First-principles data

| crystal | symmetry | system | method | remark | result | measured |
|---|---|---|---|---|---|---|
| ordered Ga$_{0.75}$Al$_{0.25}$As(010) slab | Cm, No. 8 | 8.1 Å film | HSE06@PBE | - | E$_{vac}$ − E$_{VBM}$ 5.62 eV | - |
| Ga$_3$AsSb$_2$(100) slab | Imm2, No. 44 | 8.6 Å film | PBE+D3(BJ) | - | E$_{vac}$ − E$_{VBM}$ 4.67 eV | - |
| rock-salt TiN | Fm-3m | - | DFT (PBEsol) | - | enthalpy of formation -1.96 eV/atom | formation enthalpy -336 kJ/mol (NaCl type, 298 K) |
| Sr2ZrSnO6 | I4/m | - | DFT (PBE) | without LO-TO splitting | highest Γ-point phonon frequency 751 cm-1 | - |
| Fe$_3$Co$_2$Ni$_3$ intermetallic | Pm, No. 6 | - | PET-OMat-S (machine-learned potential) | - | enthalpy of formation 0.00 eV/atom | - |
| PbS (lead sulfide) | - | 2D sheet | DFT (PBEsol) | - | computed bandgap energy 1.50 eV | - |
| orthorhombic NiGe(001) slab | - | 8.6 Å film | DFT (r2SCAN) | - | vacuum work function 4.62 eV | - |
| BAlN2 | Pmn21 | (010) surface, 5.0 Å film | DFT-LDA | - | vacuum work function 4.71 eV | - |
| LiCrPBr(11$\bar{2}$0) slab | P3m1, No. 156 | 5.3 Å film | HSEsol | - | net spin moment 0.75 μB per atom | - |
| MgSnN$_2$ (magnesium tin nitride) | P3m1, No. 156 | neutral Mg vacancy (VMg), under -2% of biaxial strain in the (0001) plane, 36-atom cell, from the pure elements | MACE-MPA-0 (machine-learned potential) | - | E$_f$ 6.66 eV | - |
| ordered HfSi$_{0.5}$Ge$_{0.5}$O$_4$ | Immm, No. 71 | - | HSEsol | - | computed bandgap energy 3.06 eV | - |
| wurtzite GaP | P63mc | (10-10) surface, 6.6 Å film | DFT (PBEsol) | - | surface energy γ 0.73 J m⁻² | GaP (F-43m): surface energy 2.6 J/m² (single crystal, (100) face, indentation bend fracture) |